Calculated properties

* cesium zinc indium selenide (Cs7Zn12InSe16) (space group P1), (111) face: r²SCAN+rVV10 surface energy γ 0.45 J/m²